DFT results

Crystal, Space group, System, Functional, Surface energy σ [J m-2]
InCuAgF₆(001), "C2/c, #15", "outermost layer a half layer of Ag, subsurface F", DFT (r2SCAN), 0.3
WCuO₄(221), "P-1, #2", "outermost layer 2 O, subsurface CuO", DFT (r2SCAN), 0.4
rhombohedral Al4C3, R-3m, "(0001) surface, ending in Al over C", DFT (r2SCAN), 1.2
GaCaLiN₂(100), "P2₁/c, #14", "outermost layer LiGa, subsurface N", DFT (r2SCAN), 1.2